DFT results

With DFT-PBEsol, we obtain for H_i migration in cubic Sc2O3 (path: the lowest for long-range travel, charge +1) (remark: not checked against measurements) a migration barrier of 0.79 eV, a migration volume (positive if pressure raises the barrier) of 0.9 Å³, a slope of the migration barrier with tensile biaxial strain in the (001) plane (minimum over orientations) of -46 meV/%, a slope of the migration barrier with tensile biaxial strain in the (001) plane (maximum over orientations) of 37 meV/%, a slope of the migration barrier with tensile strain under uniaxial stress along [110] (minimum over orientations) of -30 meV/% and a slope of the migration barrier with tensile strain under uniaxial stress along [110] (maximum over orientations) of 19 meV/%.